Calculated properties

r²SCAN run on Cu5Si (#189) finished: density of electronic states g(E) within roughly 0.2 eV on either side of the Fermi level = 0.307 states/eV per atom
TM run on (101) GaPt3 surface (#140), 4.5-Å-thick slab (remark: doubtful) finished: density of electronic states g(E) within roughly 0.2 eV on either side of the Fermi level = 0.929 states/eV per atom
PBEsol run on In2Mg5Sn2, (001) slab, thickness t ≈ 12 Å (ordered-cell indices) (remark: doubtful) finished: density of electronic states g(E) within roughly 0.2 eV on either side of the Fermi level = 0.380 states/eV per atom
HSE06 run on IrPdSi2 (Pmc21) finished: density of electronic states g(E) within roughly 0.2 eV on either side of the Fermi level = 0.151 states/eV per atom
HSE06 run on (10-10) Mg2MnPd3 surface (#164), 3.8-Å-thick slab (remark: not the ground state; doubtful) finished: density of electronic states g(E) within roughly 0.2 eV on either side of the Fermi level = 0.314 states/eV per atom
vdW-DF2 run on Ga2Mn2Sn, (0001) slab, slab thickness of about 15 Å, indexed in the ordered cell, Ga atoms nearest the surface replaced with Cd finished: density of electronic states g(E) within roughly 0.2 eV on either side of the Fermi level = 0.693 states/eV per atom, electron spin polarization in an energy window around EF = 2.57 %, maximum atom-resolved spin moment = 2.502 μB
mBEEF run on (100) AgAu3 surface (#139), 6.1-Å-thick slab finished: density of electronic states g(E) within roughly 0.2 eV on either side of the Fermi level = 0.251 states/eV per atom
r²SCAN run on (100) Ag5InSr surface (#119), 3.6-Å-thick slab (remark: doubtful) finished: density of electronic states g(E) within roughly 0.2 eV on either side of the Fermi level = 0.442 states/eV per atom
PBEsol run on (001) Ge2YZn2 surface (#63), 7.9-Å-thick slab finished: density of electronic states g(E) within roughly 0.2 eV on either side of the Fermi level = 0.518 states/eV per atom
r²SCAN run on (100) Co2Ga2Sr surface (#129), 6.2-Å-thick slab finished: density of electronic states g(E) within roughly 0.2 eV on either side of the Fermi level = 0.553 states/eV per atom, electron spin polarization in an energy window around EF = -21.13 %, maximum atom-resolved spin moment = 1.618 μB
PBEsol run on HfMoN2 (#187) finished: density of electronic states g(E) within roughly 0.2 eV on either side of the Fermi level = 0.288 states/eV per atom, mean carrier speed at the Fermi energy = 2.273 10⁵ m/s, Hill-averaged shear modulus GH = 195.6 GPa, Hill-averaged Young's modulus = 485.6 GPa, C11 = 549.2 GPa, C12 = 180.5 GPa
HSE06 run on (010) Al6MoNb surface (#12), 7.7-Å-thick slab finished: density of electronic states g(E) within roughly 0.2 eV on either side of the Fermi level = 0.267 states/eV per atom, electron spin polarization in an energy window around EF = -6.56 %, maximum atom-resolved spin moment = 0.061 μB
r²SCAN run on (0001) Ni3Ti-type Pt3Ti surface, 15.7-Å-thick slab finished: density of electronic states g(E) within roughly 0.2 eV on either side of the Fermi level = 0.471 states/eV per atom
LDA run on (110) InSb-IV surface (#63), 8.7-Å-thick slab (remark: doubtful: the cells may differ in a second way, such as a distortion that only some of them made, so their differences needn't come from the stated change) finished: density of electronic states g(E) within roughly 0.2 eV on either side of the Fermi level = 0.385 states/eV per atom
r²SCAN run on Ag3O4, (010) slab, thickness ≈ 9 Å, S substituted for the outermost O finished: density of electronic states g(E) within roughly 0.2 eV on either side of the Fermi level = 0.342 states/eV per atom
HSE06 run on RhAg3Zn4 (P4/mmm), (110) surface, 8.6 Å film (remark: doubtful) finished: density of electronic states g(E) within roughly 0.2 eV on either side of the Fermi level = 0.343 states/eV per atom
HSE06 run on YCuAs2 (I4/mmm), (100) surface, 5.8 Å film finished: density of electronic states g(E) within roughly 0.2 eV on either side of the Fermi level = 0.312 states/eV per atom
r²SCAN run on Ir5InGa4 (P4/mmm), (110) surface, 6.3 Å film finished: density of electronic states g(E) within roughly 0.2 eV on either side of the Fermi level = 0.506 states/eV per atom
HSE03 run on InSe4Sn3 (#123) finished: density of electronic states g(E) within roughly 0.2 eV on either side of the Fermi level = 0.167 states/eV per atom
r²SCAN run on W2IrRh, (110) film, about 8 Å thick, with Co for the outermost Rh (remark: doubtful: the cell isn't fully relaxed) finished: density of electronic states g(E) within roughly 0.2 eV on either side of the Fermi level = 0.731 states/eV per atom, electron spin polarization in an energy window around EF = 5.17 %, maximum atom-resolved spin moment = 1.731 μB
PBEsol run on HfN5Ti2V2 (#139) finished: density of electronic states g(E) within roughly 0.2 eV on either side of the Fermi level = 0.544 states/eV per atom
optPBE-vdW run on (11-20) InRhSrZn surface (#160), 4.4-Å-thick slab finished: density of electronic states g(E) within roughly 0.2 eV on either side of the Fermi level = 0.681 states/eV per atom
BEEF-vdW run on ScPd2Ga (P63/mmc), (10-10) surface, 11.1 Å film finished: density of electronic states g(E) within roughly 0.2 eV on either side of the Fermi level = 0.682 states/eV per atom
HISS+SOC run on Rh2B (Pnnm), (001) surface, 4.7 Å film finished: density of electronic states g(E) within roughly 0.2 eV on either side of the Fermi level = 0.410 states/eV per atom